First-principles data

At the r²SCAN+rVV10 level, a freestanding (110)-oriented nonpolar Pbcn Hf0.5Zr0.5O2 thin film with a thickness of 4 cation layers (indexed on a 5.0 × 5.7 × 5.2 Å cell, Hf and Zr in alternate planes, with 3 H2O taken up on each face per 39 Å² cell) (remark: not checked against measurements; it may have no barrier to the lower form; some molecules are loosely bound and turn easily; sensitive to the arrangement of H; only metastable; the k-mesh can miss a band edge) shows an ionisation energy (face with the higher vacuum level) of 7.33 eV, an ionisation energy (face with the lower vacuum level) of 6.77 eV, an electron affinity (face with the higher vacuum level) of 2.18 eV, an electron affinity (face with the lower vacuum level) of 1.62 eV and a theoretical band gap (counting any surface states) of 5.15 eV. According to r²SCAN+rVV10, the band of the rock of CH3 bonded to C (mixed with the twist of CH2 bonded to C and Ga; bend of OH bonded to Ga and Hf; 4 modes per cell) at the reacting site after the step O-H* + GaEt3 → O-GaEt2* + C2H6 on hydroxylated monoclinic HfO2(-111), with 2.3 terminal OH and 2.3 bridging OH per nm² (1.3 nm² cell) (remark: not checked against measurements; the product may have lower forms) has an infrared intensity (per cell, field normal to the surface) of 31 km/mol. According to DFT-HSE06, interstitial Ag in alpha-Al2O3 [R-3c] (charge 0, spin 1/2, about C3 symmetry) (remark: this charge is never the stable one) has a net spin on all the Ag atoms of 0.18 electrons, a net spin on all the Al atoms of 0.35 electrons and a net spin on all the O atoms of 0.47 electrons. At the DFT-HSE06 level, a P_Zn center in orthorhombic ordered Mg0.5Zn0.5O [#26] (an ordered alloy, with the pure elements as reservoirs) (remark: not checked against measurements) shows a formation energy with Fermi level in mid gap of -1.37 eV, a most stable charge with Fermi level in mid gap of 3 e and a formation energy with Fermi level at valence band top (charge +3) of -7.17 eV. At the PBEsol on HSE06 geometries level, the B_Ga–Ga_As complex in ZB gallium arsenide (charge +1, spin 1/2, about Cs symmetry, nucleus: As with 4 Ga at 2.44 to 2.47 Å, 4.04 Å from the atom with the most spin, mean of 2 alike) (remark: probably depends on the cell's size) shows a quadrupole coupling eQVzz/h of ⁷⁵As of 16.0 MHz and a net spin on the atom (in its Voronoi cell) of 0.063 electrons. At the HSE06-D3(BJ)//r²SCAN+rVV10 level, a neutral Te atom on Ge's site in clean Ge(001)-2×1, strained by −3.0% in its plane (1.20 nm² cell) (remark: r2SCAN+rVV10 missed its lab check; its electronic state is in doubt; may include the trapping of the dopant's carrier) shows a segregation energy from the ninth atomic layer to the third atomic layer (between the dimer rows) (negative if favourable) of -1.24 eV. At the r²SCAN-D4//ωB97X-D3(BJ) level, gaseous NiPr2 (name: diisopropylaminyl radical) (remark: not checked against measurements) shows an adiabatic ionization energy (the cation is rearranged) of 4.74 eV. According to DFT-PBEsol, the band of the antisymmetric Hf-O stretch of O bonded to Hf and three La (mixed with the antisymmetric La-O stretch of O bonded to Hf and three La; one mode per cell) at the reacting site after the step O-H* + O-HfCl3* → (O)2HfCl2* + HCl (earlier: HfCl4 binds at O-H and loses Cl as HCl) on hydroxyl-terminated hexagonal La2O3(0001) with a surface OH density of 10.0 nm⁻² (1.2 nm² cell) (remark: not checked against measurements; one of several forms of this termination; the product may have lower forms; less sure, as it couples to atoms that were held) has an infrared intensity (per cell, field normal to the surface) of 0.6 km/mol. According to PBEsol on rescaled r²SCAN geometries, He trapped at a vacancy of Si in IrSi [Pnma] (He next to 6 Ir and 2 Si, including the vacancy's formation, He taken from He gas, removed Si referred to the pure element) (remark: not checked against measurements) has a solution energy (without zero-point energy) of 5.18 eV and a solution energy (with zero-point energy from r2SCAN) of 5.25 eV. According to HSE06 ΔSCF on r²SCAN+rVV10 geometries, a surface Zr atom (bonded to 6 O; 0.9 Å below the adsorbate-free surface's top heavy atom) beside reacted acetylacetone (enol) (split into C5H7O2 (on Zr) and H (on O)) on clean monoclinic ZrO2(001) slab (coverage 0.93 per nm²) (remark: its lab check passed, but had no case like this; the surface is metastable, as it has a lower form; its calibration, in a metal, may not carry over; other products may be lower; less sure for a transition metal in a compound) has a core-level Zr 3d5/2 binding energy (from the vacuum level of the adsorbate-free surface, calibrated to one measured line) of 187.22 eV. At the DFT-HSE06 level, Ga-on-Al substitution close to the Al2O3/GaN(0001) heterointerface (2.8 Å into the amorphous Al2O3 from interface 1, the Ga face, (0001), of GaN against Al2O3, at a site bonded to 6 O, Fermi level at the VBM of GaN, against α-Ga and fcc Al) (remark: one site in one model; a hybrid's energy for a metal is a doubtful reference; not checked against measurements) shows a formation energy (charge 0) of 3.12 eV. At the LAK on r²SCAN geometries level, an In atom (bonded to 4 O; to 5 O without the defect; 2.45 Å from the defect) at an O vacancy holding one H (charge +1; as H on metal; the missing O was bonded to 3 In and 1 Ga; nearest metals In at 2.3 Å, In at 2.4 Å, Ga at 2.4 Å, In at 2.5 Å and Ga at 2.8 Å) in amorphous oxide with a metal composition of In:Ga:Zn = 2:3:1 (remark: such values missed their lab check, which had only other elements; a learned potential made the glass; the sign means little, as η is near 1) shows a quadrupole coupling C_Q of ¹¹⁵In of -75 MHz.